Calculated properties

Task: estimate the r2SCAN result for a (21̄1̄3)-oriented MgVMo₃N₆ surface (P3̄1m).
Answer: work function 4.07 eV

Task: estimate the r2SCAN result for a (2 0 1)-oriented paramontroseite VO₂ surface (Pnma).
Answer: work function 5.80 eV
In experiments on VO2 (P21/c), the work function is 4.81 eV.

Q: What does r2SCAN give for a (0001)-oriented Ca₃Ni₅ surface (P6₃/mmc)?
A: The work function is 3.17 eV.

Task: estimate the r2SCAN result for a (123̄1)-oriented Ti₃Se₄ surface (P6₃/m).
Answer: work function 4.60 eV

Q: What does r2SCAN give for a (0001)-oriented Ni₂Pd₃ surface (P3̄m1)?
A: The work function is 4.64 eV.

Q: What does r2SCAN give for a (0 1 3)-oriented MnFe₂Pd surface (Immm)?
A: The work function is 3.82 eV.

Q: What does r2SCAN give for a (0 0 1)-oriented Ni₅CuSbSe₂ surface (I4̄m2) (NSP calculation)?
A: The work function is 4.17 eV.

Task: estimate the r2SCAN result for a (1 1 0)-oriented Mo₆Co₅Si₇ surface (Cmcm) (NSP calculation).
Answer: work function 4.71 eV